{"formula": "CsRbLa2O4", "sg": "P-6m2, No. 187", "xc": "DFT-PBEsol", "CBM effective mass [m_0]": 0.62}
{"formula": "MnCoNi14", "sg": "Amm2, No. 38", "case": "under uniaxial strain of -1.2% in the [010] direction", "xc": "DFT-r2SCAN", "atomic volume [Å3/atom]": 11}